aqueous cleavage of the Si-N bond of Si(SiH3)3-NHSiH3 (a cluster model of silicon-rich nitride) by acid hydrolysis with H3O⁺, 3 additional explicit H₂O, etchant at 1 mol L⁻¹, associative reaction path by ωB97M-V/SMD//B3LYP-D4 (remark: this method missed its lab check) -> electronic energy of the reactant complex relative to the isolated reactants -41.1 kJ/mol, electronic energy change on forming the intermediate adduct from the isolated reactants -44.4 kJ/mol, electronic energy of the second transition state (Si–N bond breaking with hydrogen transfer) with respect to the isolated reactants -32.3 kJ/mol, relative electronic energy of the product complex (separated reactants set to zero) -85.0 kJ/mol